1. CaMg2CdTe3Se (Immm): rMS-RPBEl computed band gap 0.69 eV
2. cubic InCoSb (F4̄3m), point defect Inᵢ×, relative to the pure elements, supercell of 24 atoms: r²SCAN defect formation energy 2.80 eV